Simulation summary

- tetragonal ZnGaAlS4 [I-4], under biaxial strain of +2.4% in the (001) plane, other dimensions fixed: DFT (PBEsol) hole effective mass (harmonic mean over directions) 0.590 m0, elastic strain energy 6.547 meV per atom, avg. in-plane stress (+ = tension) 2.217 GPa